Simulation summary

transition-state theory on rev-vdW-DF2//r2SCAN+rVV10 (no better than guessing on published processes) gives the initial uptake of tricarbonyl(trimethylenemethane)ruthenium after the inhibitor acetylacetone (enol) (100 Pa; a full layer wherever it stays) on pair of bare Mo(110) and, as its reference, amorphous SiO₂ with 4.1 OH/nm² (precursor pressure of 10 Pa) (remark: this method missed its lab check on sticking probabilities; first steps on ideal surfaces, not a film's selectivity; one patch of a glass that a learned potential made; the limits are for a further step that takes 1 s or no time; the reference surface relaxed to a lower form; the slab has a lower form; this approach missed its lab check on selectivity; uptake on Mo(110) may be too high) a lower limit of log10 of the uptake rate on Mo(110) over that on SiO2 (250 °C) of -22.4, a lower limit of log10 of the uptake rate on Mo(110) over that on SiO2 (350 °C) of -18.9, a upper limit of log10 of the uptake rate on Mo(110) over that on SiO2 (250 °C) of -20.0 and a upper limit of log10 of the uptake rate on Mo(110) over that on SiO2 (350 °C) of -14.9.